{"compound": "gas-phase reaction Al(N(CH3)2)I2 → Al(N(CH3)2)I + I", "method": "a collision-limit estimate on ωB97M-V//PBE0-D3(BJ) with Lindemann falloff", "remark": "not checked against measurements", "upper bound on the rate constant as log10(k/s⁻¹), 300 °C, 100 Pa N2": -13.8}
{"compound": "amorphous Ru70Ta30 with one Ru atom replaced by Ag", "system": "mean over sites", "method": "r2SCAN", "remark": "a learned potential made the glass", "net atomic charge of Ag from Bader analysis [e]": -0.41, "volume of the Bader basin of Ag [Å^3]": 15.5, "magnetic moment on Ag [Bohr magnetons]": 0.0, "shortest interatomic distance from Ag [angstrom]": 2.60}
{"compound": "rock-salt MgO with 4 Be for Mg in 16 formula units", "system": "one quasi-random cell, (001) film at +1% biaxial strain, space group P1", "method": "r2SCAN+rVV10", "remark": "not checked against measurements", "normalised weight w_O at the valence band edge": 0.97, "proportion of the conduction band edge derived from oxygen states": 0.51, "proportion of the conduction band edge derived from magnesium states": 0.34, "proportion of the conduction band edge derived from beryllium states": 0.15}
{"compound": "an isolated pair of neutral O and Te atoms", "system": "lowest electronic state found, relative to the separate atoms", "method": "scalar-relativistic MP2", "remark": "not checked against measurements", "interaction energy at a separation of 0.5 Å [eV]": 848.6, "interaction energy at a separation of 0.6 Å [eV]": 477.8, "interaction energy at a separation of 0.7 Å [eV]": 284.0, "interaction energy at a separation of 0.8 Å [eV]": 177.4, "interaction energy at a separation of 0.9 Å [eV]": 113.0, "interaction energy at a separation of 1 Å [eV]": 68.42}
{"compound": "HCl adsorbed on Si-terminated tetragonal MoSi2(112) precovered with 4.8 Cl per nm²", "system": "1.24 nm² cell", "method": "RPBE//rev-vdW-DF2", "remark": "the same calculation in rev-vdW-DF2 missed its lab check on clean surfaces", "E_ads (negative if bound) [eV]": 0.30, "change in adsorption energy relative to the clean surface (positive = weaker binding) [eV]": 0.28}
{"compound": "platinum", "space_group": "Fm-3m", "system": "C interstitial migration, at the highest saddle for diffusion in three dimensions, C next to 4 Pt", "method": "r2SCAN", "remark": "run without spin, though r2SCAN would give the crystal moments", "ħω of C (softer of two modes perpendicular to the path, fixed host) [meV]": 89, "higher vibrational energy ħω of C perpendicular to the migration path (host atoms fixed) [meV]": 99}
{"compound": "AlMe2(OiPr) adsorbed on amorphous InGaZnO4 with 6.9 OH per nm²", "system": "coverage 0.86 per nm², intact", "method": "r2SCAN+rVV10", "remark": "not checked against measurements; one small patch, and a learned potential made the glass; counts from the monomer, though the vapour can be largely dimers; the surface is metastable, as it has a lower form; a bond of the surface opens", "adsorption energy E_ads (negative = exothermic) [eV]": -2.98}
{"compound": "monoclinic HfO2(001) between TiN(111) electrodes", "system": "mean line of the regular O atoms 3 to 5.5 Å from the metal in the monoclinic HfO2(001) in a stack", "method": "PBEsol ΔSCF on r2SCAN geometries", "remark": "one small model of the interface; the oxide's binding energies are probably too high", "XPS binding energy of O 1s with respect to the Fermi level, calibrated to a single experimental line [eV]": 531.56}
{"compound": "an isolated pair of neutral Pd and Ba atoms", "system": "lowest electronic state found", "method": "scalar-relativistic r2SCAN", "energy difference ΔE between the second-lowest and lowest electronic configurations found at a separation of 1.5 Å [eV]": 0.78, "energy difference ΔE between the second-lowest and lowest electronic configurations found at a separation of 1.6 Å [eV]": 0.82, "energy difference ΔE between the second-lowest and lowest electronic configurations found at a separation of 1.8 Å [eV]": 0.91, "energy difference ΔE between the second-lowest and lowest electronic configurations found at a separation of 2 Å [eV]": 0.97}
{"compound": "otherwise H-covered Si(110)", "system": "band of the Si-H stretch of SiH bonded to three Si (2 modes per cell) at the reacting site after the step SiH3Cl(g) → SiH3* + Cl* (at two bonded surface atoms (bare Si and bare Si)), 1.3 nm² cell", "method": "r2SCAN+rVV10", "remark": "the product may have lower forms", "mean bond length ⟨r⟩ of the stretching bonds [angstrom]": 1.491, "longitudinal Cartesian force constant between the bonded atoms [eV/Å²]": 16.1}
{"compound": "gas-phase dissociation ZrCl3(OtBu) → ZrCl3 + OtBu", "method": "PBE0-D3(BJ)//ωB97X-D3(BJ)", "remark": "not checked against measurements", "BDE at 0 K [eV]": 5.02}
{"compound": "the reaction Ta(NH3)Br2* → Ta(HBr)(NH2)Br* on N-terminated ε-TaN(10-11)", "method": "RPBE//rev-vdW-DF2", "remark": "a lower path, on which other bonds change too, may exist; the barrier may be too low, as DFT didn't follow the whole path", "activation energy from the adsorbed reactant [eV]": 1.93}
{"compound": "gaseous ZnMe(OMe)", "system": "name: methoxo(methyl)zinc", "method": "binary-encounter-Bethe (BEB) theory on Hartree-Fock orbitals with an ωB97M-V threshold", "remark": "not checked against measurements", "maximum total electron-impact ionization cross section [Å²]": 10.2, "energy of the electron-impact ionisation cross-section maximum [eV]": 84}
{"compound": "Hf(NEtMe)4 adsorbed on bare Cu(111)", "system": "coverage 0.67 per nm², intact", "method": "r2SCAN+rVV10", "shortest Hf(adsorbate)-Cu(surface) bond length [angstrom]": 3.06, "shortest N(adsorbate)-Cu(surface) bond length [angstrom]": 2.18, "maximum change in Hf–N bond length upon adsorption [angstrom]": 0.096, "maximum change in C–N bond length upon adsorption [angstrom]": 0.025, "maximum change in C–H bond length upon adsorption [angstrom]": -0.010}
{"compound": "CHCNH2 adsorbed on Co(0001)", "method": "RPBE//rev-vdW-DF2", "remark": "the same calculation in rev-vdW-DF2 missed its lab check on binding energies", "G_ads (harmonic), 10 Pa, 200 °C [eV]": -0.79, "G_ads (harmonic), 10 Pa, 300 °C [eV]": -0.52, "G_ads (harmonic), 10 Pa, 400 °C [eV]": -0.25}
{"compound": "amorphous indium gallium zinc oxide with an atomic ratio of In:Ga:Zn = 4:2:3", "system": "O atom (bonded to 2 In, 1 Ga and 1 Zn; 3.45 Å from the defect) at interstitial H (charge +1; as a hydroxyl; nearest metals Zn at 2.5 Å, Zn at 2.5 Å, In at 2.5 Å, Ga at 2.8 Å and Ga at 2.8 Å)", "method": "HSE06 on r2SCAN geometries", "remark": "such values missed their lab check; a learned potential made the glass; the sign means little, as η is near 1", "¹⁷O C_Q [MHz]": -2.38}
{"compound": "electron-attachment-induced NH2 loss from gas-phase S(NH2)2 giving H2NS⁻", "method": "r2SCAN-D4//ωB97X-D3(BJ)", "remark": "not checked against measurements", "thermodynamic threshold (T = 0 K) [eV]": 1.39}
{"compound": "amorphous SiO2 with 4.1 OH per nm²", "system": "etch step (*O)3SiF + H2(g) → (*O)2SiHF + *OH (H2 breaking the Si-O back bond), at the Si that starts bonded to F at 1.58, O at 1.60, O at 1.61 and O at 1.63 Å, whose 1.63 Å bond breaks, 1.45 nm² cell", "method": "HSE06-D3(BJ)//r2SCAN+rVV10 with a ωB97M-V cluster correction", "remark": "not checked against measurements; one patch of a glass that a learned potential made; one site of one small amorphous model; the reference surface relaxed to a lower form; the surface is metastable, as it has a lower form", "energy of adsorption before reaction (negative = favourable) [eV]": -0.07, "reaction energy from separated reactants to product [eV]": 0.12}
{"compound": "gas-phase abstraction pathway from HfCl4 + H to HfCl3 + HCl", "method": "transition-state theory with Eckart tunneling on ωB97M-V//ωB97X-D3(BJ)", "remark": "not checked against measurements; strong spin-orbit coupling is left out", "base-10 logarithm of the high-pressure-limit probability of reaction per collision at 100 °C": -11.1, "base-10 logarithm of the high-pressure-limit probability of reaction per collision at 200 °C": -9.0, "base-10 logarithm of the high-pressure-limit probability of reaction per collision at 300 °C": -7.6, "base-10 logarithm of the high-pressure-limit probability of reaction per collision at 400 °C": -6.7}
{"compound": "amorphous indium gallium zinc oxide with an atomic ratio of In:Ga:Zn = 1:3:6", "system": "O atom (bonded to 1 Ga and 3 Zn; 3.38 Å from the defect) at interstitial H (charge +1; as a hydroxyl; nearest metals Zn at 2.2 Å, Zn at 2.4 Å, Zn at 2.4 Å, Ga at 2.6 Å and Zn at 2.8 Å)", "method": "LAK on r2SCAN geometries", "remark": "such values missed their lab check; a learned potential made the glass; includes a lasting rearrangement of the glass", "¹⁷O C_Q [MHz]": -2.47}
{"compound": "displacement of 2 H2O from aqueous [Ru(H2O)6]³⁺ by one C2H8N2 to form [Ru(C2H8N2)(H2O)4]³⁺", "system": "ligand, in any protonation state: ethylenediamine", "method": "PBE0-D3(BJ)/SMD//B3LYP-D4 with no outer waters", "remark": "the same calculation in ωB97M-V/SMD missed its lab check; the method's mean absolute error on like measurements is 8.8 log units", "log10 of the stability constant at 25 °C": 30.8}
{"compound": "gas-phase reaction Hf(OMe)3(OiPr) → Hf(OH)(OMe)3 + propene", "method": "ωB97M(2)//PBE0-D3(BJ)", "remark": "not checked against measurements", "molar enthalpy of reaction, Δ_rH_m, at 298 K [kJ mol⁻¹]": 71.3}
{"compound": "amorphous In-Ga-Zn oxide (In:Ga:Zn = 1:4:1)", "system": "Ga atom (bonded to 4 O; 3.92 Å from the defect) at an O vacancy holding two H (charge +2; as one H on metal and a hydroxyl; the missing O was bonded to 1 In and 2 Ga; nearest metals Ga at 1.6 Å, Ga at 2.0 Å, In at 2.6 Å, Ga at 3.2 Å and Ga at 3.3 Å)", "method": "HSE06 on r2SCAN geometries", "remark": "such values missed their lab check; a learned potential made the glass", "NQCC C_Q for Ga-71 [MHz]": 11.7}
{"compound": "PdBaSi3", "space_group": "I4mm", "system": "r2SCAN structure", "method": "r2SCAN", "Sharvin conductance per unit area through the (001) plane [×10¹⁵ S/m²]": 0.342, "Sharvin conductance per unit area through the (100) plane [×10¹⁵ S/m²]": 0.535, "Sharvin conductance per unit area through the (110) plane [×10¹⁵ S/m²]": 0.542, "Sharvin conductance per unit area through the (101) plane [×10¹⁵ S/m²]": 0.517, "Sharvin conductance per unit area through the (111) plane [×10¹⁵ S/m²]": 0.531}
{"compound": "trigonal yttrium oxide fluoride", "system": "substitutional Si impurity at the O site (Si_O)", "method": "r2SCAN with HSE06 band edges", "remark": "a charge may not be stable; an unsure finite-size correction; the carriers may be the host's own; the host's gap may be too narrow; the carriers probably lie mostly on the host's atoms", "E(-3/-4) - E_VBM [eV]": 6.60, "E_CBM - E(-3/-4) [eV]": 0.04}
{"compound": "aqueous conversion of [Cd(C2H4O7P2)(H2O)4]²⁻ (distorted octahedral, singlet, ligand bound by 2 phosphoryl O, protonated at alcohol O) to [Cd(C2H5O7P2)(OH)(H2O)2]²⁻ (trigonal bipyramidal, singlet, ligand bound by 2 phosphoryl O, protonated at alcohol O and phosphoryl O)", "system": "balanced by liquid water; ligand, in any protonation state: 1-hydroxyethane-1,1-diphosphonate", "method": "r2SCAN-D4/SMD//B3LYP-D4 with no outer waters", "remark": "not checked against measurements", "standard Gibbs energy change at 25 °C [kJ mol⁻¹]": 5.4}
{"compound": "SiC", "space_group": "P63mc", "system": "B on Si's site at the single Shockley stacking fault (3,1) on (0001), 4H polytype, Zhdanov numbers counted towards the Si face, charge -1, relative to its hexagonal site in the bulk on the polar fault's lower-energy side", "method": "PBEsol on rescaled r2SCAN geometries (VASP)", "remark": "not checked against measurements; uncertain by about 0.005 eV from the potential step across the fault", "segregation energy E_seg (negative if favorable) in locally cubic stacking, 0.9 Å from the fault center on the anion-face side [eV]": -0.010, "E_site at d = 1.6 Å from the fault center (cation-face side, hexagonal layer) [eV]": -0.050}
{"compound": "gas-phase reaction GaMe(NMe2)2 → GaMe(NMe2) + NMe2", "method": "ωB97M-V//PBE0-D3(BJ)", "remark": "not checked against measurements", "bond dissociation enthalpy at 298 K [kJ mol⁻¹]": 311.8, "ΔrG (298 K, 1 bar) [kJ mol⁻¹]": 257, "ΔrG (500 K, 1 bar) [kJ mol⁻¹]": 219, "ΔrG (700 K, 1 bar) [kJ mol⁻¹]": 181}
{"compound": "a-MoO3 with 4.1 OH/nm² (Mo native oxide model)", "system": "reaction HfI4 → HfI3* + I*, 1.46 nm² cell", "method": "r2SCAN+rVV10", "remark": "one patch of a glass that a learned potential made; the path is probably at a poor site", "length of the new Hf-O bond in the product [angstrom]": 1.97, "length of the new I-Mo bond in the product [angstrom]": 2.71}
{"compound": "gaseous Co(MeCp)(CO)", "system": "name: carbonyl(methylcyclopentadienyl)cobalt", "method": "B2GP-PLYP-D3(BJ)//ωB97X-D3(BJ)", "remark": "this method's mean absolute error is over its lab check's limit; spin-contaminated; a ground state's spin is unsure", "first adiabatic ionization energy [eV]": 7.60}
{"compound": "bare TiN(100)", "system": "ordered monolayer of the thiol C12H10S (R-SH → RS* + ½ H2, R = biphenyl-4-yl), 4.48 molecules per nm², 2 per cell", "method": "rev-vdW-DF2", "remark": "this kind of calculation missed its lab check; such tilts were far too large", "mean θ_tilt (tail axis to surface normal) [degrees]": 31}
{"compound": "wurtzite GaN doped with 33.3% Er on the cation sites", "system": "stress-free, one quasi-random Ga32Er16N48 cell, single domain", "method": "r2SCAN+rVV10", "remark": "not checked against measurements", "e33 [C/m²]": 1.80, "e31 [C/m²]": -0.63, "e15 [C/m²]": -0.33, "e31,f [C/m²]": -1.61}